Simulation summary

Within GGA-PBEsol, ScAlN₂ in P3m1 (remark: without LO-TO splitting) is found to have a top zone-centre optical mode of 662 cm⁻¹.
ZnNb₂Se₆ in P4₂/mnm (at 6 GPa) was studied in GGA-PBEsol, where its D(E) averaged from about 0.4 eV below to about 0.4 eV above EF equals 0.484 states/eV per atom.